Relaxed structures from a DFT study of interstitial C near the interface of SiO2 on 4H-SiC(11-20)

They can include metastable forms and reference structures, such as a clean host or a free molecule. Learned potentials proposed many of the starting structures, and made any amorphous part.

A periodic cell (C81H4O57Si106, charge +1, net moment 1 μB), relaxed in r2SCAN:
248
Lattice="10.6618 0 0 0 10.0772 0 0.455 0.5969 26.1351" pbc="T T T"
Si 2.807 0.158 0.618
C 2.833 2.081 0.574
C 8.13 2.082 0.574
Si 4.569 5.201 0.708
C 4.559 7.09 0.657
C 10.056 7.215 0.743
Si 6.327 7.687 0.732
C 6.406 9.557 0.657
Si 8.126 0.173 0.759
Si 1.032 2.636 0.768
Si 6.356 2.724 0.779
C 0.949 4.531 0.774
C 6.363 4.611 0.785
Si 9.948 5.351 0.788
C 1.085 9.515 0.751
Si 1.184 7.672 0.887
Si 0.139 0.171 2.234
Si 5.442 0.172 2.188
Si 3.699 2.681 2.183
Si 9.049 2.729 2.177
C 3.698 4.563 2.229
C 7.276 7.118 2.244
C 3.676 9.628 2.196
C 0.137 2.057 2.262
C 5.47 2.061 2.254
C 9.041 4.623 2.263
Si 1.922 5.171 2.293
Si 7.27 5.236 2.325
Si 3.72 7.723 2.259
Si 9.062 7.768 2.251
C 9.028 9.652 2.254
C 1.988 7.041 2.372
C 2.807 2.068 3.737
C 8.142 2.093 3.73
C 6.361 9.629 3.734
Si 2.806 0.175 3.758
Si 8.135 0.198 3.782
Si 1.027 2.686 3.804
Si 6.361 2.692 3.795
C 1.03 4.567 3.817
C 6.356 4.58 3.807
Si 4.583 5.212 3.786
Si 9.926 5.219 3.817
C 4.617 7.11 3.778
C 9.925 7.117 3.792
Si 1.046 7.726 3.834
Si 6.382 7.744 3.791
C 1.035 9.615 3.77
Si 0.141 0.175 5.321
Si 5.469 0.177 5.302
C 0.138 2.067 5.327
C 5.472 2.07 5.316
Si 3.693 2.693 5.3
Si 9.027 2.701 5.309
C 3.697 4.583 5.316
C 9.027 4.588 5.332
Si 1.922 5.212 5.348
Si 7.253 5.219 5.346
C 7.26 7.114 5.321
Si 3.705 7.734 5.321
Si 9.032 7.741 5.332
C 3.695 9.623 5.296
C 9.021 9.632 5.311
C 1.929 7.107 5.353
Si 2.804 0.177 6.848
C 2.803 2.072 6.835
C 8.133 2.075 6.844
C 4.591 7.11 6.847
C 6.357 9.626 6.839
Si 8.134 0.181 6.857
Si 1.026 2.695 6.873
Si 6.357 2.696 6.866
C 1.03 4.583 6.874
C 6.36 4.585 6.867
Si 4.586 5.216 6.863
Si 9.919 5.219 6.873
C 9.921 7.115 6.861
Si 1.036 7.736 6.881
Si 6.364 7.738 6.86
C 1.027 9.624 6.856
C 5.465 2.073 8.398
C 10.795 2.075 8.409
Si 3.688 2.695 8.385
Si 9.02 2.7 8.398
C 3.696 4.584 8.393
C 9.027 4.588 8.398
Si 1.921 5.217 8.415
Si 7.253 5.219 8.407
C 1.925 7.113 8.406
C 7.256 7.113 8.388
Si 3.7 7.735 8.388
Si 9.03 7.739 8.402
C 3.69 9.623 8.383
C 9.02 9.628 8.389
Si 5.465 10.256 8.39
Si 10.796 10.259 8.403
C 2.793 2.068 9.909
C 8.125 2.076 9.932
Si 6.35 2.698 9.949
C 1.034 4.587 9.95
C 6.364 4.586 9.94
Si 4.589 5.215 9.936
Si 9.921 5.22 9.936
C 4.595 7.108 9.908
C 9.926 7.114 9.93
Si 1.036 7.74 9.944
Si 6.37 7.738 9.927
C 1.017 9.632 9.94
C 6.35 9.628 9.926
Si 2.795 10.253 9.929
Si 8.127 10.258 9.932
Si 1.019 2.7 9.961
Si 3.673 2.691 11.445
Si 3.707 7.724 11.441
C 5.449 2.078 11.489
C 10.777 2.091 11.518
Si 9.007 2.702 11.475
C 3.699 4.573 11.467
C 9.037 4.59 11.466
Si 1.933 5.221 11.489
Si 7.261 5.219 11.477
C 1.932 7.115 11.469
C 7.283 7.116 11.45
Si 9.053 7.746 11.473
C 3.681 9.614 11.464
C 9.01 9.633 11.465
Si 5.446 10.263 11.468
Si 10.785 10.269 11.487
C 2.738 2.046 12.921
C 4.651 7.048 12.91
C 8.087 2.059 13.006
Si 6.334 2.701 13.05
C 6.38 4.583 13.03
Si 4.599 5.171 13.012
Si 9.951 5.242 12.985
C 9.955 7.125 13.015
Si 1.074 7.755 13.024
Si 6.385 7.751 12.963
C 1 9.631 13.02
C 6.307 9.642 12.998
Si 2.766 10.244 13.002
Si 8.085 10.239 13.001
Si 1.022 2.737 13.071
C 1.082 4.633 13.059
Si 3.567 2.606 14.448
Si 3.857 7.693 14.41
Si 8.977 2.742 14.457
C 9.036 4.622 14.495
Si 7.285 5.312 14.513
C 2.075 7.219 14.543
C 7.264 7.172 14.507
Si 9.023 7.715 14.542
C 3.721 9.534 14.493
C 8.989 9.57 14.48
Si 10.698 10.23 14.524
C 10.724 2.049 14.593
C 5.356 2.053 14.576
C 3.723 4.51 14.59
Si 1.992 5.338 14.61
Si 5.448 10.236 14.592
H 8.498 9.949 15.385
H 2.868 2.094 15.641
O 4.759 7.274 15.745
O 0.962 5.069 15.84
O 3.061 9.488 15.821
O 6.2 9.481 15.847
O 5.469 2.712 15.889
O 6.427 5.026 15.876
Si 10.016 5.324 15.933
O 9.7 6.935 15.869
O 0.561 9.482 15.878
O 8.461 2.345 15.982
O 0.351 2.444 15.997
Si 4.978 4.303 15.99
Si 6.296 7.833 15.971
Si 1.781 8.42 15.97
Si 9.701 2.811 16.952
O 9.608 4.43 17.238
O 4.305 4.636 17.411
O 6.952 7.505 17.423
O 1.641 7.618 17.358
O 9.728 2.059 18.35
Si 7.18 8.146 18.898
Si 4.51 4.298 18.965
Si 1.712 7.799 18.954
O 8.604 8.932 18.967
O 3.292 8.031 19.23
O 5.854 9.037 19.176
O 3.937 2.847 19.294
O 6.088 4.315 19.297
O 0.625 8.932 19.377
O 3.703 10.45 19.524
O 1.377 6.478 19.843
Si 4.382 9.044 19.835
Si 9.323 2.12 19.906
O 3.748 5.353 19.898
Si 9.826 9.233 20.008
O 7.763 2.45 20.095
O 7.282 7.076 20.101
Si 3.266 1.729 20.208
O 1.674 1.981 20.239
O 9.685 0.68 20.503
Si 6.829 3.662 20.573
O 10.149 3.227 20.748
Si 2.459 5.721 20.791
Si 0.983 2.991 21.29
O 7.661 4.831 21.307
O 1.759 4.401 21.4
O 9.692 8.402 21.387
O 4.52 8.736 21.422
Si 7.171 6.351 21.526
O 5.736 3.133 21.621
O 3.677 1.68 21.777
O 3.006 6.634 22.024
O 5.647 6.451 22.067
Si 4.386 7.424 22.355
Si 4.957 2.147 22.619
O 8.122 6.926 22.727
O 1.01 2.318 22.782
Si 8.975 8.306 22.816
O 5.909 0.918 23.007
O 7.939 9.492 23.169
O 6.513 4.448 23.65
Si 7.175 0.601 23.946
O 4.432 7.893 23.905
O 8.143 1.926 23.965
O 4.482 2.855 23.994
O 10.114 8.252 23.977
O 10.029 3.758 24.074
Si 0.886 3.146 24.151
O 2.227 4.051 24.343
C 7.427 4.576 24.363
Si 8.777 3.098 24.863
Si 3.644 3.654 25.104
Si 3.969 8.357 25.369
Si 10.305 8.965 25.408
O 6.466 10.479 25.419
O 4.355 5.072 25.517
O 7.521 7.572 25.531
O 0.963 9.952 25.523
O 3.873 9.994 25.476
O 0.762 2.462 25.624
Si 7.826 5.986 25.591
O 9.143 10.092 25.56
H 6.072 2.893 25.716
O 9.393 5.64 25.662
O 2.485 7.741 25.703
H 1.932 5.528 26.042

A periodic cell (C81H4O57Si106), relaxed in r2SCAN:
248
Lattice="10.6618 0 0 0 10.0772 0 0.455 0.5969 26.1351" pbc="T T T"
C 8.095 2.115 0.516
Si 2.794 0.146 0.65
C 2.796 2.051 0.598
C 6.426 9.531 0.607
Si 8.126 0.215 0.706
C 4.574 7.126 0.665
C 10.059 7.217 0.739
Si 6.368 7.641 0.665
Si 1.002 2.623 0.76
Si 6.329 2.744 0.767
C 0.946 4.523 0.766
C 6.371 4.613 0.833
Si 4.613 5.248 0.786
Si 9.927 5.351 0.771
C 1.082 9.502 0.763
Si 1.185 7.661 0.884
Si 9.018 2.733 2.135
Si 0.123 0.17 2.225
Si 5.451 0.158 2.157
C 5.459 2.047 2.249
Si 3.693 2.673 2.178
C 7.282 7.117 2.228
Si 9.057 7.774 2.233
C 3.678 9.624 2.211
C 9.013 9.661 2.228
C 0.113 2.055 2.26
C 3.687 4.557 2.254
C 9.045 4.623 2.267
Si 1.917 5.165 2.287
Si 7.273 5.234 2.317
Si 3.727 7.728 2.257
C 1.992 7.035 2.372
C 2.794 2.068 3.739
C 8.132 2.094 3.718
C 6.358 9.624 3.723
Si 2.802 0.176 3.756
Si 8.129 0.2 3.758
Si 1.012 2.684 3.792
Si 6.351 2.69 3.781
C 1.023 4.566 3.817
C 6.356 4.58 3.816
Si 4.583 5.205 3.795
Si 9.92 5.218 3.807
C 4.618 7.105 3.779
C 9.922 7.12 3.785
Si 1.042 7.724 3.824
Si 6.386 7.739 3.767
C 1.03 9.614 3.765
Si 0.135 0.173 5.311
Si 5.466 0.174 5.286
C 0.13 2.065 5.325
C 5.464 2.067 5.314
Si 3.686 2.69 5.295
Si 9.018 2.7 5.292
C 3.692 4.579 5.326
C 9.023 4.587 5.331
Si 1.918 5.208 5.341
Si 7.247 5.215 5.34
C 1.926 7.104 5.35
C 7.257 7.112 5.313
Si 3.704 7.731 5.313
Si 9.028 7.74 5.318
C 3.69 9.62 5.298
C 9.015 9.631 5.3
Si 2.8 0.174 6.843
Si 8.13 0.179 6.842
C 2.797 2.068 6.837
C 8.128 2.074 6.838
C 4.588 7.108 6.847
Si 6.362 7.735 6.847
C 6.353 9.623 6.833
Si 1.019 2.692 6.866
Si 6.351 2.693 6.857
C 1.026 4.581 6.874
C 6.357 4.583 6.87
Si 4.582 5.212 6.862
Si 9.913 5.216 6.864
C 9.917 7.113 6.856
Si 1.032 7.734 6.872
C 1.022 9.622 6.853
C 5.46 2.07 8.396
C 10.79 2.072 8.409
Si 3.682 2.692 8.381
Si 9.014 2.697 8.388
C 3.692 4.581 8.397
C 9.024 4.585 8.395
Si 1.917 5.213 8.409
Si 7.248 5.216 8.401
C 1.921 7.11 8.404
C 7.252 7.111 8.384
Si 3.697 7.732 8.382
Si 9.027 7.737 8.391
C 3.686 9.62 8.383
C 9.015 9.626 8.383
Si 5.462 10.253 8.381
Si 10.792 10.256 8.396
C 2.788 2.066 9.911
C 8.121 2.073 9.927
Si 6.344 2.695 9.943
C 1.03 4.584 9.949
C 6.361 4.583 9.939
Si 4.585 5.211 9.934
Si 9.918 5.217 9.928
C 4.592 7.105 9.907
C 9.923 7.112 9.925
Si 1.033 7.737 9.938
Si 6.367 7.736 9.919
C 1.013 9.629 9.938
C 6.346 9.625 9.923
Si 2.792 10.25 9.925
Si 8.124 10.255 9.923
Si 1.014 2.697 9.958
Si 3.667 2.687 11.445
C 7.279 7.113 11.447
Si 3.704 7.721 11.437
C 5.444 2.075 11.488
C 10.773 2.088 11.522
Si 9.003 2.699 11.468
C 3.697 4.57 11.47
C 9.035 4.587 11.46
Si 1.93 5.217 11.486
Si 7.257 5.215 11.47
C 1.929 7.112 11.467
Si 9.05 7.743 11.464
C 3.677 9.611 11.465
C 9.006 9.63 11.461
Si 5.442 10.26 11.463
Si 10.782 10.266 11.484
C 2.735 2.043 12.928
C 4.649 7.045 12.909
C 8.083 2.056 12.998
Si 6.33 2.697 13.047
C 6.378 4.579 13.025
Si 4.597 5.168 13.015
Si 9.951 5.24 12.976
C 9.954 7.122 13.008
Si 6.383 7.748 12.958
Si 1.073 7.751 13.019
C 0.997 9.628 13.021
C 6.303 9.639 12.996
Si 2.763 10.241 13.003
Si 8.082 10.236 12.995
Si 1.017 2.733 13.08
C 1.081 4.629 13.058
Si 8.968 2.741 14.448
Si 3.857 7.687 14.41
Si 3.566 2.604 14.454
C 9.037 4.62 14.482
Si 7.289 5.31 14.5
C 2.074 7.211 14.538
C 7.263 7.169 14.502
Si 9.021 7.71 14.534
C 3.717 9.528 14.496
C 8.986 9.566 14.476
Si 10.694 10.225 14.527
C 5.354 2.05 14.578
C 10.711 2.043 14.61
C 3.725 4.508 14.603
Si 1.99 5.332 14.61
Si 5.444 10.231 14.592
H 8.492 9.941 15.381
H 2.863 2.09 15.645
O 4.764 7.268 15.743
O 0.957 5.051 15.835
O 3.055 9.473 15.825
O 6.199 9.476 15.845
O 5.463 2.702 15.895
O 6.443 5.012 15.864
Si 10.012 5.318 15.923
O 9.702 6.929 15.857
O 0.557 9.469 15.877
O 0.304 2.427 16.029
O 8.418 2.356 15.96
Si 4.993 4.299 16.003
Si 6.301 7.829 15.973
Si 1.775 8.402 15.97
Si 9.636 2.813 16.961
O 9.582 4.436 17.227
O 1.623 7.574 17.339
O 4.386 4.652 17.444
O 6.966 7.502 17.417
O 9.566 2.081 18.364
Si 1.724 7.75 18.94
Si 7.211 8.104 18.913
Si 4.55 4.267 18.997
O 8.62 8.923 18.967
O 3.949 2.808 19.224
O 3.314 7.971 19.163
O 5.871 8.97 19.222
O 6.107 4.249 19.406
O 0.649 8.899 19.352
O 3.683 10.407 19.382
O 1.399 6.437 19.842
Si 4.361 9.018 19.793
O 3.759 5.304 19.92
Si 9.283 2.11 19.952
Si 9.856 9.213 20.001
Si 3.272 1.676 20.117
O 7.381 6.996 20.067
O 1.687 1.959 20.2
O 7.74 2.408 20.289
O 9.725 0.665 20.478
O 10.17 3.215 20.724
Si 6.816 3.65 20.736
Si 2.472 5.681 20.812
Si 0.995 2.944 21.282
O 1.775 4.354 21.406
O 7.651 4.833 21.425
O 9.754 8.391 21.381
O 4.385 8.784 21.39
Si 7.195 6.37 21.548
O 3.739 1.587 21.656
O 5.713 3.197 21.812
O 3.01 6.611 22.03
O 5.654 6.584 21.964
Si 4.362 7.471 22.338
Si 4.949 2.028 22.605
O 8.129 6.986 22.721
O 0.993 2.235 22.756
Si 9.024 8.326 22.813
O 5.941 0.81 22.911
O 8.05 9.562 23.14
Si 7.202 0.624 23.904
O 8.043 2.012 23.927
O 4.384 8.005 23.863
O 4.354 2.524 24.01
O 10.019 3.727 24.021
O 10.162 8.25 23.97
Si 0.816 3.061 24.136
O 2.178 3.95 24.301
O 5.162 5.472 24.306
O 7.608 4.548 24.445
Si 8.629 3.281 24.742
Si 3.568 3.455 25.043
C 4.557 5.035 25.278
Si 3.981 8.379 25.368
Si 10.315 8.966 25.404
O 6.477 10.449 25.365
Si 7.77 5.802 25.492
O 7.486 7.437 25.478
O 0.989 9.935 25.525
O 3.872 10.008 25.506
O 9.171 10.112 25.528
O 0.735 2.425 25.635
H 5.98 2.939 25.733
O 9.386 5.646 25.67
O 2.507 7.73 25.71
H 1.926 5.503 26.022

A periodic cell (C81H4O57Si106), relaxed in r2SCAN:
248
Lattice="10.6618 0 0 0 10.0772 0 0.455 0.5969 26.1351" pbc="T T T"
Si 2.807 0.2 0.643
C 2.791 2.108 0.592
C 8.068 2.094 0.558
Si 4.552 5.189 0.623
Si 9.93 5.422 0.615
C 4.6 7.1 0.624
C 6.255 4.513 0.662
C 0.919 4.563 0.732
C 10.067 7.288 0.737
Si 6.372 7.723 0.696
C 6.398 9.591 0.669
Si 8.11 0.23 0.762
Si 0.99 2.663 0.772
Si 6.267 2.664 0.783
C 1.099 9.556 0.776
Si 1.189 7.71 0.898
Si 8.997 2.755 2.111
C 9.02 4.654 2.116
Si 0.118 0.199 2.234
Si 5.426 0.192 2.193
Si 3.673 2.714 2.187
C 3.656 4.591 2.207
Si 7.226 5.197 2.16
C 7.268 7.104 2.204
Si 3.736 7.725 2.237
Si 9.044 7.784 2.23
C 3.671 9.633 2.204
C 0.095 2.081 2.263
C 5.422 2.061 2.306
Si 1.892 5.185 2.26
C 9.011 9.668 2.251
C 1.991 7.055 2.366
C 2.774 2.081 3.739
C 8.122 2.114 3.711
C 6.342 4.596 3.739
Si 4.565 5.215 3.74
Si 9.89 5.233 3.724
C 6.356 9.626 3.728
Si 2.793 0.187 3.751
Si 8.121 0.216 3.766
Si 0.996 2.703 3.79
Si 6.338 2.711 3.782
C 0.993 4.583 3.791
C 4.611 7.115 3.768
C 9.913 7.129 3.768
Si 1.036 7.736 3.815
Si 6.38 7.734 3.753
C 1.022 9.627 3.768
Si 0.129 0.183 5.31
Si 5.462 0.181 5.286
C 0.118 2.075 5.324
C 5.458 2.076 5.319
Si 3.677 2.699 5.286
Si 9.008 2.71 5.278
C 3.681 4.589 5.295
C 9.008 4.597 5.276
Si 1.902 5.216 5.314
Si 7.231 5.223 5.283
C 1.918 7.113 5.341
C 7.251 7.117 5.301
Si 3.697 7.737 5.3
Si 9.021 7.745 5.305
C 3.686 9.627 5.294
C 9.01 9.638 5.303
Si 2.797 0.178 6.838
Si 8.126 0.184 6.841
C 2.792 2.073 6.834
C 8.123 2.079 6.832
C 6.351 4.588 6.838
Si 4.574 5.215 6.835
Si 9.903 5.22 6.827
C 4.582 7.111 6.837
C 9.91 7.116 6.844
Si 6.357 7.736 6.837
C 6.35 9.626 6.835
Si 1.013 2.697 6.858
Si 6.345 2.699 6.851
C 1.017 4.586 6.856
Si 1.026 7.737 6.863
C 1.019 9.626 6.852
C 5.459 2.071 8.397
C 10.788 2.073 8.407
Si 3.68 2.692 8.375
Si 9.012 2.697 8.378
C 3.689 4.582 8.383
C 9.02 4.586 8.373
Si 1.912 5.213 8.393
Si 7.243 5.215 8.377
C 1.917 7.11 8.398
C 7.247 7.11 8.379
Si 3.694 7.731 8.375
Si 9.023 7.735 8.382
C 3.684 9.62 8.382
C 9.014 9.625 8.383
Si 5.461 10.253 8.38
Si 10.791 10.256 8.393
C 2.79 2.062 9.91
C 8.122 2.07 9.925
Si 6.345 2.69 9.94
C 1.029 4.581 9.941
C 6.361 4.58 9.928
Si 4.583 5.206 9.923
Si 9.915 5.212 9.912
C 4.59 7.101 9.905
C 9.92 7.108 9.921
Si 1.032 7.732 9.934
Si 6.365 7.73 9.917
C 1.014 9.625 9.938
C 6.347 9.621 9.927
Si 2.793 10.245 9.923
Si 8.125 10.25 9.922
Si 1.015 2.693 9.952
Si 3.671 2.679 11.443
Si 3.706 7.712 11.438
C 5.448 2.066 11.492
C 10.777 2.081 11.521
Si 9.005 2.691 11.463
C 3.698 4.562 11.468
C 9.036 4.58 11.454
Si 1.931 5.209 11.479
Si 7.257 5.207 11.462
C 1.929 7.104 11.468
C 7.279 7.105 11.453
Si 9.051 7.735 11.463
C 3.68 9.602 11.468
C 9.009 9.622 11.462
Si 5.445 10.25 11.468
Si 10.786 10.258 11.483
C 2.742 2.031 12.93
C 4.649 7.033 12.916
C 8.088 2.043 12.999
C 6.381 4.567 13.025
Si 4.6 5.155 13.014
Si 9.953 5.227 12.972
C 9.954 7.11 13.012
Si 1.075 7.74 13.022
Si 6.385 7.735 12.97
C 1.003 9.616 13.024
C 6.307 9.626 13.009
Si 2.771 10.227 13.007
Si 8.087 10.223 12.997
Si 1.023 2.721 13.075
Si 6.334 2.683 13.05
C 1.085 4.618 13.058
Si 8.975 2.724 14.446
Si 3.861 7.67 14.421
Si 3.572 2.585 14.457
C 9.042 4.603 14.484
Si 7.293 5.292 14.5
C 7.264 7.152 14.525
Si 9.024 7.695 14.54
C 3.727 9.512 14.508
C 8.99 9.551 14.48
Si 10.7 10.211 14.525
C 5.362 2.028 14.59
C 10.719 2.029 14.603
C 3.73 4.491 14.612
Si 1.993 5.317 14.612
C 2.075 7.199 14.552
Si 5.458 10.206 14.611
H 8.497 9.929 15.384
H 2.87 2.072 15.649
O 0.962 5.039 15.842
O 4.761 7.241 15.762
O 3.062 9.463 15.836
O 5.469 2.683 15.907
O 6.451 4.99 15.869
Si 10.016 5.298 15.926
O 9.703 6.911 15.869
O 6.204 9.438 15.875
O 0.56 9.46 15.883
O 8.435 2.333 15.966
O 0.325 2.411 16.022
Si 5 4.278 16.009
Si 6.299 7.789 16.012
Si 1.78 8.397 15.979
Si 9.661 2.786 16.955
O 9.595 4.408 17.234
O 1.637 7.603 17.375
O 4.418 4.624 17.468
O 6.926 7.427 17.491
O 9.615 2.03 18.354
Si 4.609 4.317 19.031
Si 1.738 7.792 18.97
Si 7.189 8.076 18.97
O 8.627 8.836 18.96
O 3.307 8.085 19.214
O 5.888 9.005 19.197
O 4.026 2.868 19.353
O 6.174 4.375 19.44
O 0.633 8.904 19.412
O 3.812 10.477 19.63
Si 9.311 2.097 19.935
O 3.811 5.386 19.92
O 1.436 6.478 19.878
Si 4.424 9.034 19.872
Si 9.823 9.188 20.008
O 7.776 2.465 20.243
Si 3.339 1.762 20.277
O 1.737 1.953 20.268
O 7.305 7.135 20.314
O 9.663 0.632 20.499
O 10.203 3.203 20.694
Si 6.896 3.713 20.735
Si 2.51 5.699 20.822
Si 1.011 2.961 21.308
O 1.801 4.37 21.381
O 9.634 8.321 21.376
O 4.588 8.643 21.426
O 7.778 4.871 21.462
Si 7.211 6.343 21.716
O 3.723 1.798 21.84
O 5.793 3.286 21.802
O 3.058 6.584 22.071
O 5.72 6.428 22.279
Si 4.415 7.396 22.435
Si 4.991 2.241 22.724
O 0.937 2.303 22.79
Si 9.044 8.438 22.85
O 5.897 0.956 23.018
O 8.227 6.924 23.046
O 7.88 9.491 23.095
Si 7.173 0.622 23.948
O 8.212 1.853 23.909
O 4.409 7.981 23.918
O 10.208 8.456 23.944
O 4.495 2.929 24.072
O 9.945 3.746 24.101
Si 0.781 3.127 24.179
O 2.151 4.003 24.31
O 7.306 4.099 24.526
Si 8.598 3.146 24.817
Si 8.144 6.486 24.846
Si 3.558 3.688 25.127
C 6.964 5.313 25.282
O 9.644 5.991 25.265
Si 3.981 8.405 25.403
Si 10.339 9.079 25.445
O 6.473 10.455 25.405
O 4.122 5.15 25.525
O 7.741 7.912 25.502
O 1.016 10.02 25.532
O 3.879 10.042 25.499
O 9.182 10.192 25.565
O 0.713 2.462 25.657
O 2.492 7.792 25.712
H 5.904 2.658 25.868
H 1.958 5.524 26.022

A periodic cell (C81H4O57Si106, charge -1, net moment 1 μB), relaxed in r2SCAN:
248
Lattice="10.6618 0 0 0 10.0772 0 0.455 0.5969 26.1351" pbc="T T T"
C 8.101 2.107 0.528
Si 2.824 0.095 0.609
C 2.83 2.058 0.569
C 6.414 9.524 0.615
Si 8.116 0.206 0.714
C 4.568 7.08 0.698
Si 6.328 7.626 0.673
Si 1.032 2.618 0.756
Si 6.331 2.727 0.782
C 0.943 4.517 0.782
Si 4.624 5.213 0.815
Si 9.935 5.349 0.79
C 10.045 7.218 0.756
C 1.077 9.517 0.773
C 6.386 4.583 0.873
Si 1.178 7.674 0.889
Si 9.027 2.729 2.137
Si 5.441 0.146 2.164
Si 0.127 0.172 2.228
Si 3.693 2.657 2.175
C 7.275 7.11 2.238
Si 3.729 7.718 2.243
Si 9.046 7.77 2.24
C 3.675 9.616 2.228
C 9.012 9.658 2.237
C 5.461 2.032 2.267
C 0.124 2.054 2.264
C 3.696 4.533 2.296
C 9.05 4.619 2.287
Si 1.928 5.158 2.287
Si 7.277 5.225 2.338
C 1.989 7.031 2.376
C 2.794 2.054 3.75
C 8.135 2.087 3.728
C 6.357 9.614 3.735
Si 2.801 0.165 3.756
Si 8.126 0.193 3.76
Si 1.017 2.679 3.793
Si 6.351 2.681 3.786
C 1.029 4.561 3.829
C 6.359 4.571 3.838
Si 4.583 5.194 3.809
Si 9.926 5.212 3.815
C 4.611 7.095 3.792
C 9.921 7.114 3.796
Si 1.043 7.716 3.823
Si 6.378 7.729 3.771
C 1.027 9.606 3.775
Si 0.135 0.166 5.311
Si 5.463 0.164 5.288
C 0.13 2.057 5.333
C 5.464 2.057 5.325
Si 3.684 2.68 5.296
Si 9.019 2.692 5.294
C 3.692 4.569 5.347
C 9.025 4.579 5.343
Si 1.92 5.2 5.345
Si 7.248 5.206 5.348
C 7.256 7.103 5.324
Si 3.703 7.721 5.314
Si 9.027 7.732 5.32
C 3.688 9.611 5.31
C 9.014 9.624 5.309
C 1.925 7.096 5.358
Si 2.799 0.164 6.844
Si 8.128 0.171 6.844
C 2.795 2.059 6.845
C 8.127 2.065 6.845
Si 6.361 7.726 6.85
C 6.351 9.614 6.842
Si 1.018 2.684 6.866
Si 6.349 2.684 6.86
C 1.025 4.572 6.883
C 6.357 4.573 6.883
Si 4.582 5.203 6.869
Si 9.914 5.207 6.868
C 4.587 7.098 6.858
C 9.916 7.104 6.865
Si 1.031 7.725 6.872
C 1.02 9.614 6.861
C 5.458 2.061 8.404
C 10.787 2.063 8.415
Si 3.68 2.682 8.383
Si 9.012 2.688 8.389
C 3.691 4.571 8.408
C 9.022 4.576 8.403
Si 1.916 5.204 8.411
Si 7.247 5.206 8.406
C 1.92 7.101 8.41
C 7.251 7.102 8.392
Si 3.696 7.722 8.384
Si 9.025 7.728 8.393
C 3.684 9.611 8.391
C 9.013 9.617 8.39
Si 5.46 10.243 8.383
Si 10.79 10.246 8.395
C 2.785 2.055 9.917
C 8.118 2.063 9.933
Si 6.341 2.684 9.946
C 6.359 4.573 9.947
Si 4.583 5.201 9.938
Si 9.916 5.207 9.93
C 4.59 7.095 9.914
C 9.921 7.102 9.93
Si 1.031 7.727 9.937
Si 6.365 7.726 9.921
C 1.011 9.619 9.942
C 6.344 9.615 9.929
Si 2.789 10.24 9.927
Si 8.121 10.245 9.924
Si 1.011 2.687 9.958
C 1.028 4.574 9.954
Si 3.664 2.677 11.447
Si 3.702 7.71 11.44
C 5.44 2.064 11.494
C 10.77 2.078 11.525
Si 8.999 2.689 11.469
C 3.694 4.559 11.475
C 9.032 4.577 11.465
Si 1.928 5.207 11.486
Si 7.255 5.205 11.473
C 1.927 7.102 11.468
C 7.277 7.102 11.451
Si 9.048 7.734 11.465
C 3.674 9.601 11.47
C 9.003 9.62 11.464
Si 5.439 10.249 11.466
Si 10.779 10.256 11.482
C 2.731 2.032 12.931
C 4.646 7.034 12.913
C 8.079 2.046 13.001
C 6.375 4.567 13.029
Si 4.594 5.156 13.017
Si 9.947 5.23 12.977
C 9.951 7.112 13.009
Si 1.07 7.741 13.016
Si 6.38 7.736 12.961
C 0.994 9.618 13.02
C 6.299 9.628 13.001
Si 2.761 10.229 13.005
Si 8.077 10.226 12.995
Si 1.013 2.723 13.077
Si 6.325 2.685 13.05
C 1.078 4.619 13.059
Si 8.965 2.733 14.447
Si 3.855 7.675 14.414
Si 3.563 2.592 14.456
C 9.033 4.611 14.484
Si 7.284 5.297 14.502
C 2.07 7.2 14.534
C 7.26 7.155 14.502
Si 9.017 7.7 14.532
C 3.713 9.515 14.501
C 8.981 9.556 14.475
Si 10.688 10.22 14.518
C 5.351 2.036 14.583
C 10.707 2.037 14.604
C 3.72 4.496 14.602
Si 1.986 5.322 14.608
Si 5.443 10.215 14.598
H 8.491 9.931 15.381
H 2.86 2.078 15.648
O 4.762 7.253 15.746
O 0.953 5.042 15.833
O 3.051 9.454 15.83
O 6.201 9.454 15.846
O 5.454 2.691 15.899
O 6.435 4.998 15.865
Si 10.009 5.311 15.923
O 9.699 6.921 15.853
O 0.555 9.474 15.867
O 8.419 2.346 15.962
O 0.305 2.42 16.021
Si 4.982 4.288 16.006
Si 6.302 7.805 15.98
Si 1.76 8.393 15.96
Si 9.641 2.806 16.959
O 9.581 4.429 17.225
O 1.558 7.559 17.314
O 4.355 4.643 17.435
O 6.984 7.451 17.411
O 9.586 2.074 18.359
Si 1.696 7.767 18.909
Si 7.157 8.128 18.896
Si 4.539 4.285 18.997
O 8.6 8.879 18.978
O 5.839 9.074 18.986
O 3.286 8.016 19.06
O 3.954 2.826 19.253
O 0.62 8.91 19.337
O 6.106 4.282 19.362
O 3.647 10.429 19.407
Si 4.375 9.031 19.681
O 1.387 6.446 19.797
Si 9.284 2.126 19.948
O 3.76 5.34 19.909
Si 9.832 9.212 20.007
O 7.15 7.113 20.145
Si 3.271 1.698 20.155
O 1.687 1.99 20.215
O 7.743 2.457 20.252
O 9.687 0.668 20.468
O 10.17 3.233 20.713
Si 6.814 3.695 20.701
Si 2.463 5.727 20.794
O 4.591 8.665 21.213
Si 0.994 2.982 21.292
O 1.77 4.397 21.39
O 7.636 4.896 21.373
O 9.742 8.403 21.392
Si 7.111 6.403 21.61
O 3.738 1.618 21.69
O 5.707 3.236 21.763
O 2.971 6.724 21.955
O 5.612 6.49 22.197
Si 4.351 7.518 22.345
Si 4.954 2.098 22.625
O 8.112 7.011 22.724
O 0.975 2.271 22.755
Si 9.006 8.348 22.828
O 5.946 0.882 22.919
O 8.029 9.584 23.141
O 4.291 8.432 23.665
Si 7.189 0.649 23.92
O 8.054 2.027 23.933
O 4.401 2.68 24.003
O 10.01 3.746 24.03
O 10.146 8.261 23.978
Si 0.819 3.091 24.148
O 2.17 3.975 24.285
O 7.58 4.564 24.461
O 4.093 6.322 24.596
Si 8.623 3.296 24.756
Si 3.609 3.625 25.047
Si 3.956 8.123 25.252
C 4.298 5.278 25.397
Si 10.31 8.968 25.419
O 6.477 10.48 25.38
Si 7.77 5.786 25.54
O 7.451 7.407 25.485
O 0.956 9.965 25.548
O 9.146 10.096 25.534
O 0.731 2.443 25.638
O 3.887 9.841 25.58
H 5.993 2.927 25.747
O 9.386 5.635 25.694
O 2.401 7.731 25.699
H 1.929 5.512 26.049
